[r2SCAN] nitrogen substituting for oxygen together with added hydrogen near the amorphous Al2O3/amorphous InGaZnO4 interface, 2.7 Å into the amorphous InGaZnO4 from interface 2 (remark: one site in one model; the defect moves or rebonds away from this site; an unsure charge correction; the passivant doesn't stay bonded at the defect; includes a wider rearrangement of the stack; its depth differs with its charge; not checked against measurements): energy to release H to an interstitial site 4.7 Å into amorphous InGaZnO4, Fermi level at mid-gap of amorphous InGaZnO4 = -0.96 eV